| Formula | Case | Theory | Remark | Result |
|---|---|---|---|---|
| rock salt-type AlN:Er (8.33% of cations) | zero external stress, random alloy modelled by one Al44Er4N48 SQS | HSE06 on r2SCAN+rVV10 geometries | this method missed its lab check; 4f levels left out | calculated bandgap energy (counting any defect levels) 4.15 eV |
| monoclinic (P21/c) HfO2 with Ca on 3.12% of the cation sites and Nb on 6.25% of the cation sites | stress-free, one quasi-random Hf29Nb2CaO64 cell | LDA | not checked against measurements | calculated bandgap energy (counting any defect levels) 3.08 eV |
| rock salt AlN with Cr on 41.7% of the cation sites | stress-free, one quasi-random Al28Cr20N48 cell | LDA | the same calculation in HSE06 missed its lab check; a structure wasn't relaxed in its final electronic state; an electronic state is unsure | calculated bandgap energy (counting any defect levels) 0.01 eV |
| wurtzite Al0.75Sc0.25N with In on 8.33% of the cation sites | stress-free, one quasi-random Al32Sc12In4N48 cell | HSE06 | this method missed its lab check | calculated bandgap energy (counting any defect levels) 4.44 eV |
| orthorhombic antipolar ZrO2 (space group No. 61, Pbca) containing aluminum on 6.25% of its cation sites and charge-balancing oxygen vacancies on 1.56% of its O sites | in-plane lattice fixed to the polar phase's (111) plane at -2% biaxial strain, most stable orientation of this phase, one Zr30Al2O63 special quasirandom structure | LDA | not checked against measurements | calculated bandgap energy (counting any defect levels) 3.73 eV |
| wurtzite AlN with 8.33% B on the cation sublattice | (0001) film, 0% biaxial strain, one Al44B4N48 SQS | PBEsol | the same calculation in HSE06 missed its lab check | calculated bandgap energy (counting any defect levels) 4.16 eV |
| HfO2:Ti (3.12 cat%) in the monoclinic P21/c phase | zero external stress, random alloy modelled by one Hf31TiO64 SQS | HSE06 | not checked against measurements | calculated bandgap energy (counting any defect levels) 4.69 eV |
| La/Al co-doped SrTiO3 perovskite (1 La replacing Sr and 1 Al replacing Ti per 4 f.u.) | lowest-energy config. found, fully strained (001) epi film on SrRuO3, SG P1 | DD-PBE0 on r2SCAN+rVV10 geometries | not checked against measurements; for one orientation of the dopants | calculated bandgap energy 3.51 eV |
| B1-phase AlN with B occupying 12.5% and Y occupying 12.5% of cation sites | zero external stress, random alloy modelled by one Al36B6Y6N48 SQS | LDA | the same calculation in HSE06 missed its lab check | calculated bandgap energy (counting any defect levels) 2.64 eV |
| polar orthorhombic (Pca21) HfO2 with Al on 6.25% of the cation sites and compensating vacancies on 1.56% of the O sites | (111) film at 0% biaxial strain, one quasi-random Hf30Al2O63 cell, lowest unconstrained path found for polarization reversal in 32 formula units | HSE06 on r2SCAN+rVV10 geometries | - | calculated bandgap energy (at the transition state) 5.50 eV |
| wurtzite AlN co-doped with Ca (8.33% of cation sites) and Ge (8.33% of cation sites) | zero external stress, random alloy modelled by one Al40Ca4Ge4N48 SQS | HSE06 on r2SCAN+rVV10 geometries | this method missed its lab check | calculated bandgap energy (counting any defect levels) 3.86 eV |
| Ruddlesden–Popper (RP) compound Ba2ZrO4 | coherently strained (001) film, biaxial ε∥ = -2%, I4/mmm symmetry | DD-PBE0 on r2SCAN+rVV10 geometries | not checked against measurements | calculated bandgap energy 5.25 eV |
| oxygen-deficient La-doped rutile TiO2 (2 Ti-site La and 1 O vacancy in 8 f.u.) | most stable configuration found, fully relaxed cell, P1 symmetry | LDA | not checked against measurements; the rutile cell is probably only metastable; the rutile cell is partly reconstructed | calculated bandgap energy 2.65 eV |
| co-substituted layered hexagonal Al0.75Sc0.25N (no buckling allowed) with Hf at a cation fraction of 8.33% and C at an anion fraction of 8.33% | zero external stress, random alloy modelled by one Al32Sc12Hf4C4N44 SQS | r2SCAN+rVV10 | the same calculation in HSE06 missed its lab check | calculated bandgap energy (counting any defect levels) 1.51 eV |
| ZrO2:Ti (6.25 cat%) in the monoclinic P21/c phase | in-plane lattice fixed to the polar phase's (111) plane at +3% biaxial strain, most stable orientation of this phase, one Zr30Ti2O64 special quasirandom structure | PBEsol | not checked against measurements | calculated bandgap energy (counting any defect levels) 3.18 eV |
| the 180° domain wall on (11-20) in wurtzite InN | the armchair inversion boundary, at +2% biaxial strain across the polar axis | HSE06 on r2SCAN+rVV10 geometries | not checked against measurements; small changes of the gap are unreliable | calculated bandgap energy (of a single domain, on the supercell's k-mesh) 0.63 eV; calculated bandgap energy (with the walls, on the supercell's k-mesh) 0.65 eV; VBM shift relative to a single domain 0.00 eV; ΔEc relative to a single domain 0.02 eV |